Computed values

We ran r²SCAN+rVV10 on ordered Ga₀.₅Al₀.₅Sb (I-42d, tetragonal) and found that its effective mass of electrons is 0.17 m0.